Simulation summary

r2SCAN+rVV10 run on hafnium telluride (Hf2Te) (space group I4/mmm, tetragonal) finished: density = 12.46 g cm⁻³, energy relative to the most stable decomposition products = 212 meV/atom, energy of cohesion = 5.67 eV/atom, D(E_F) = 0.60 per eV per atom
DFT-PBE run on Th3Ga4 intermetallic (space group P-4m2, tetragonal) finished: density = 9.47 g cm⁻³, energy relative to the most stable decomposition products = 9 meV/atom, energy of cohesion = 4.76 eV/atom, D(E_F) = 0.69 per eV per atom
DFT-r2SCAN run on magnesium platinum oxide (Mg2PtO4) (space group Cmmm, orthorhombic) finished: density = 6.60 g cm⁻³, energy relative to the most stable decomposition products = 17 meV/atom, energy of cohesion = 4.92 eV/atom
r2SCAN+rVV10 run on sodium thallium cobalt chloride (NaTl2CoCl6) (space group Fm-3m, cubic) finished: density = 4.95 g cm⁻³, energy relative to the most stable decomposition products = 40 meV/atom, energy of cohesion = 3.16 eV/atom
DFT-r2SCAN run on potassium beryllium sulfide (K2Be3S4) (space group Ibam, orthorhombic) finished: density = 2.29 g cm⁻³, energy relative to the most stable decomposition products = -26 meV/atom, energy of cohesion = 4.08 eV/atom
r2SCAN+rVV10 run on lanthanum lutetium silicide (LaLuSi) (space group I4/mmm, tetragonal) finished: density = 7.05 g cm⁻³, energy relative to the most stable decomposition products = 4 meV/atom, energy of cohesion = 5.20 eV/atom, D(E_F) = 0.52 per eV per atom
r2SCAN+rVV10 run on Ba2P7I (space group P21/m) finished: density = 3.59 g cm⁻³, energy relative to the most stable decomposition products = 119 meV/atom, energy of cohesion = 3.83 eV/atom
DFT-r2SCAN run on double perovskite Sr2YSbO6 finished: density = 5.69 g cm⁻³, energy relative to the most stable decomposition products = -72 meV/atom, energy of cohesion = 5.67 eV/atom